LAK on r2SCAN geometries predicts that an O atom (bonded to 1 In, 1 Ga and 1 Zn; 3.48 Å from the defect) at an O vacancy holding one H (charge -1; as H on metal; the missing O was bonded to 2 In and 1 Ga; nearest metals Zn at 1.7 Å, In at 2.0 Å, In at 2.5 Å, Zn at 3.0 Å and Ga at 3.5 Å) in amorphous InGaZnO4 cooled from the melt at 270 K/ps (remark: such values missed their lab check; a learned potential made the glass; it may ionize in a larger cell; metals trap two of the electrons, and in HSE06 such forms are almost never as stable as charge +1; the sign means little, as η is near 1) has a quadrupole coupling C_Q of ¹⁷O of 3.59 MHz.